Calculated properties

1. tetragonal HfTaO4 [P4/nmm]: SevenNet-0 (machine-learned potential) lowest zone-centre optic mode frequency (negative when imaginary) -150.9 cm⁻¹